| compound | functional | ideal work of separation [J m-2] | closest atomic contact across the interface [Å] | interface dipole [eV] |
|---|---|---|---|---|
| P42/mnm FeGa3(101) on P42/mnm TiO2(100) | r2SCAN+rVV10 | 1.08 | 1.91 | -1.14 |